Computed values

At the DFT (r2SCAN) level, the (010) InAlN<sub>2</sub> surface (Pmc2<sub>1</sub>) shows a depth of the conduction band minimum below the vacuum level in semilocal DFT of 3.65 eV and a semilocal ionization energy of 5.48 eV.

According to DFT (r2SCAN), the (100) PrLuO<sub>3</sub> perovskite surface (remark: about 0.3 eV more on a face of like energy; 4f levels left out) has a depth of the conduction band minimum below the vacuum level in semilocal DFT of 0.67 eV and a semilocal ionization energy of 5.70 eV.

According to r²SCAN+rVV10, the (01-12) surface of lithium hexafluoroniobate (LiNbF<sub>6</sub>) (R-3) has a depth of the conduction band minimum below the vacuum level in semilocal DFT of 4.77 eV and a semilocal ionization energy of 10.90 eV.

At the DFT (r2SCAN) level, the (010) Mg<sub>2</sub>ZnS<sub>3</sub> surface (Cc) shows a depth of the conduction band minimum below the vacuum level in semilocal DFT of 3.10 eV and a semilocal ionization energy of 6.66 eV.